Calculated properties

r2SCAN+SOC gives ZrMoN [P4/nmm] an energy of formation of -1.3 eV/atom.
r2SCAN+D4 gives a nanosheet of Sb4STe5 [Cm] (layer count 1) an energy of formation of -0.1 eV/atom.